First-principles data

At the BLYP level, ZnCuNiSr (R3m) (remark: without LO-TO splitting) shows a highest optical phonon frequency at Γ of 233 cm-1.
At the DFT-r2SCAN level, Hf2MoCu (Fm-3m) (on the lattice of Hf2MoPd) shows a D(E) averaged from about 0.2 eV below to about 0.2 eV above E_F of 0.675 states/eV per atom and an average band velocity magnitude at E_F of 4.249 10⁵ m/s.
At the GFN1-xTB (tight binding) level, B₃N₂P (Imm2) (remark: without LO-TO splitting) shows a highest optical phonon frequency at Γ of 982 cm-1.
At the PET-MAD-S 1.6 (machine-learned potential) level, Al₂AsSb (R3m) (-0.5% strain applied along the [112̄0] axis) shows a volume of 26.1 Å^3/atom.